DFT results

| compound | system | method | smallest C-Si spacing around the C solute [Å] | smallest C-Ti spacing around the C solute [Å] | Bader charge on the C solute atom [e] | Voronoi volume of the C solute [Å3] |
|---|---|---|---|---|---|---|
| C substituting for Si at the (131) twin boundary in C54 TiSi2 | most stable site, one solute atom per 0.73 nm², with a the shortest axis and c the longest | DFT (r2SCAN) | 1.80 | 2.16 | -2.52 | 11.3 |